Cs2CeCl6 in Fm-3m, (111) face, 12.2 Å thick film
functional: GGA-PBEsol
CBM depth below vacuum: 5.16 eV

Sr3BeN2O in P4/mmm
functional: MACE-MPA-0 (machine-learned potential)
remark: without LO-TO splitting
highest phonon wavenumber at q = 0 (without LO–TO splitting): 1218 cm-1

RbK2SbBr6 in R3, Cl substituting for Br (site 2 of 2), 1 in 18
functional: HSE
calculated maximum gap around the Fermi energy: 3.919 eV
calculated HOMO-LUMO energy gap ΔEHL: 3.919 eV

AlNbCN in P3m1, neutral vacancy on the Al sublattice (V_Al), 36-atom supercell, elemental reference states
functional: GGA-PBEsol
E_form: 2.54 eV

RuCo4Ni in Amm2
functional: CHGNet 0.3.0 (machine-learned potential)
mean atomic volume: 11.4 Å^3/atom

NaInSb in P1, substitutional As on the Sb site (As_Sb) (8-fold site), 1 of 12 replaced
functional: HSE
energy of substitution: -0.17 eV

SrAg2GaSn in Imm2, (010) face, 6.7 Å thick film
functional: GGA-PBEsol
work function φ: 3.79 eV

La5GaAl2 in I4/mcm
functional: r²SCAN
density of states N(E) averaged over approximately EF ± 0.4 eV: 0.964 states/eV per atom